crystal, symmetry, case, experiment, method, remark, result
monoclinic Mo1 S6 W2, "Cm, no. 8", "two-dimensional (2D) nanosheet, number of layers: 1", -, PBE+D3(BJ), -, cleavage energy 0.54 J/m^2
monoclinic Mn1 Ni9 Pt2, "P2/m, no. 10", "platinum-site copper, 1-in-4 replacement", -, DFT-PBEsol, -, a 5.028 Å; cell length b 3.549 Å; cell parameter along the c axis 7.954 Å; average distance from the dopant site to its 12 nearest neighbors 2.499 Å; atomic volume change ΔΩ/Ω_0 -1.482 %
orthorhombic Al1 Ga1 Ta2, "Pmmm, no. 47", "(110)-oriented surface, 4.6 Å thick film", -, SevenNet-0 (machine-learned potential), -, surface energy γ 1.58 J/m^2
bcc gold, -, "(110)-oriented surface, 11.5 Å thick film", Au (Fm-3m): mean surface energy 1.35 J/m² (solid-vapor), PBE+rVV10L, doubtful: it includes the strain energy of another functional's geometry, surface energy γ 1.07 J/m^2
monoclinic Al1 As1 B1 N1, "Cm, no. 8", "(010)-oriented surface, 5.3 Å thick film", -, DFT-r2SCAN, doubtful: it includes the strain energy of another functional's geometry, surface energy γ 0.45 J/m^2
rhombohedral C1 Si3, "R3m, no. 160", "silicon-site aluminum (next to 3 C), 1-in-21 replacement", -, rev-vdW-DF2, doubtful: it includes the strain energy of another functional's geometry, energy of substitution -1.38 eV
FeSi-type ruthenium monosilicide, "P2_13, no. 198", "(001)-oriented surface, 7.0 Å thick film", -, DFT-PBEsol, -, mean distance to the closest neighbouring atom 2.412 Å; film thickness t from the outermost nuclear positions 5.434 Å; minimum interatomic distance 2.402 Å
BaTaO3, Pm-3m, -, -, DFT (LDA), -, DOS near E_F (about ±0.4 eV) 0.218 states/eV per atom
orthorhombic Ir1 Ni1 Si2, "Pmm2, no. 25", -, -, DFT (LDA), -, DOS near E_F (about ±0.2 eV) 0.284 states/eV per atom; average electron speed at the Fermi level 5.463 10⁵ m/s
orthorhombic Hf1 Si2 Zr1, "Pmc2_1, no. 26", "(010)-oriented surface, 10.6 Å thick film", -, DFT-PBE, -, electron work function 3.86 eV
In2GaAlO6, P-6m2, "neutral Ga-on-In antisite, 30-atom cell", -, DFT-r2SCAN, -, theoretical width of the largest electronic gap close to E_F 2.349 eV; theoretical E_LUMO − E_HOMO 2.349 eV
orthorhombic Mo1 W1, "Cmmm, no. 65", "(010)-oriented surface, 8.9 Å thick film", -, DFT-PBEsol, -, mean distance to the closest neighbouring atom 2.660 Å; film thickness t from the outermost nuclear positions 6.542 Å; minimum interatomic distance 2.652 Å
SrCl2, Pnnm, "(100) surface, 6.6 Å film", bulk SrCl2 (Fm-3m): band gap 7.5 eV, DFT-PBEsol, -, theoretical smallest valence-to-conduction band gap at the same k-point 5.194 eV
monoclinic Au1 Cu2 Sn3, "C2/m, no. 12", "(110)-oriented surface, 4.1 Å thick film", -, DFT-PBEsol, -, DOS near E_F (about ±0.2 eV) 0.486 states/eV per atom
tetragonal As1 Na6 P1 S8, "P-4, no. 81", "neutral arsenic on the sulfur site (next to 1 P), relative to the pure elements, supercell of 32 atoms", -, DFT (LDA), doubtful: it includes the strain energy of another functional's geometry, E_form 2.54 eV
GaAl5N6, P3m1, -, -, HSE03, -, theoretical width of the largest electronic gap close to E_F 4.557 eV; theoretical E_LUMO − E_HOMO 4.557 eV
rhombohedral cobaltic fluoride, "R-3c, no. 167", "(10-10)-oriented surface, 4.4 Å thick film", -, PBE+U, not the ground state, electron affinity (EA) 7.42 eV
cadmium gallium oxide spinel, -, "neutral gallium vacancy defect, relative to the pure elements, supercell of 28 atoms", -, DFT-PBEsol, -, E_form 9.05 eV
monoclinic Al3 As4 Ga1, "Cm, no. 8", "(010)-oriented surface, 8.0 Å thick film", -, DFT (LDA), -, mean distance to the closest neighbouring atom 2.410 Å; film thickness t from the outermost nuclear positions 6.439 Å; minimum interatomic distance 2.382 Å
Ru3Ga, P63/mmc, -, -, DFT (LDA), -, DOS near E_F (about ±0.2 eV) 1.487 states/eV per atom; maximum spin magnetic moment on a single atom 0.000 μB
hexagonal Al1 C2 Ge1 Ti4, "P-6m2, no. 187", "neutral aluminum on the germanium site, biaxially strained by -1.2% in the (0001) plane (ordered-cell indices), supercell of 32 atoms, chemical potentials of the pure elements", -, LAK, doubtful: it includes the strain energy of another functional's geometry, E_form 0.08 eV
Re1 Ti1, -, "film, in (010) orientation,, thickness ≈ 9 Å, indexed as {110} in the underlying cubic cell", -, DFT (LDA), -, electron work function 5.03 eV
chalcopyrite lithium indium ditelluride, -, "(110)-oriented surface, 4.6 Å thick film", -, HSE06@PBE, -, IP 6.01 eV
rhombohedral chromic bromide, -, "two-dimensional (2D) nanosheet, number of layers: 1", -, DFT-HSE06, -, electron affinity (EA) 4.44 eV